According to hybrid DFT (HSE06), Co2RhNi3Cd6 (Immm) has a DOS within ~0.4 eV of E_F of 0.338 states/eV per atom, a spin polarization near the Fermi level of -5.23 % and a largest atomic spin magnetic moment of 1.973 μ_B.
According to DFT-PBEsol, VB4 (C2/m, no. 12) (remark: doubtful: it relaxed to a cell whose proportions differ from the given one's by over 8%) has a DOS within ~0.4 eV of E_F of 0.309 states/eV per atom.